{"compound": "amorphous 3:1:2 indium-gallium-zinc oxide", "system": "In atom (bonded to 6 O at 2.11 to 2.26 Å), quenched sample no. 7, free of defects", "method": "HSE06 on r2SCAN geometries", "remark": "such values missed their lab check, which had only other elements; a learned potential made the glass", "C_Q (e²qQ/h) of ¹¹⁵In [MHz]": 168}
{"compound": "Br-covered Si(100) at 13.5 Br atoms/nm², starting from the clean p(2×2) buckled-dimer surface", "system": "A = 1.18 nm² per surface cell", "method": "r2SCAN+rVV10", "remark": "a rebuilt layer, which a real surface needn't reach", "mean Bader charge before the modification, lifted surface Si bonded to 3 Br of the added atoms [e]": -0.02, "⟨q_Bader⟩ after modification, lifted surface Si bonded to 3 added Br [e]": 1.97}
{"compound": "amorphous Al2O3 surface with an OH density of 7.2 nm⁻²", "system": "AsH3 adsorbed, 1.11 nm² slab cell, gas phase at 10 Pa", "method": "transition-state theory on rev-vdW-DF2//r2SCAN+rVV10", "remark": "not checked against measurements; one patch of a glass that a learned potential made; the slab has a lower form", "log10 of the equilibrium site occupancy (fraction of sites) by the intact molecule at 250 °C, neglecting reactions": -8.4}
{"compound": "4H-carborundum", "system": "copper substituting for silicon, 4H polytype, charge -1, spin 1, on the hexagonal site of Si, about C3v symmetry, nucleus: C with 3 Si at 1.82 Å and 1 Cu at 2.00 Å, 2.0 Å from the atom with the most spin", "method": "r2SCAN on HSE06 geometries", "remark": "not fully relaxed", "spin density integrated over the atom's Voronoi cell [electrons]": 0.034}
{"compound": "gaseous Si(SiH3)2", "system": "name: bis(silyl)silicon", "method": "r2SCAN-D4//ωB97X-D3(BJ)", "ionization energy (adiabatic) [eV]": 7.69}
{"compound": "otherwise H-covered Si(001)-2×1, with its top layer of Ge", "system": "reaction SnH2* → Sn* + H2(g) (elimination from an adsorbed fragment; the group's H leaves with one of its own H atoms) bridging neighbouring atoms of two dimers in one row (Ge and Ge), 2.36 nm² cell", "method": "HSE06-D3(BJ)//r2SCAN+rVV10", "remark": "not checked against measurements", "ΔE‡ [eV]": 1.66, "reverse activation barrier measured from the adsorbed final state [eV]": 1.24}
{"compound": "Mo", "space_group": "Im-3m", "system": "in tension along [211], other stresses relaxed", "method": "r²SCAN", "lowest phonon frequency at 17.5% tensile strain (small-supercell wavevectors, translational modes excluded, negative if imaginary) [THz]": 2.62}
{"compound": "W at the Σ9 (221)[1-10] symmetric tilt grain boundary in fcc Cu", "system": "one solute atom per 0.77 nm²", "method": "r²SCAN", "remark": "this method missed its lab check", "E_seg,min (from a bulk Cu substitutional site, negative if bound) [eV]": -0.18}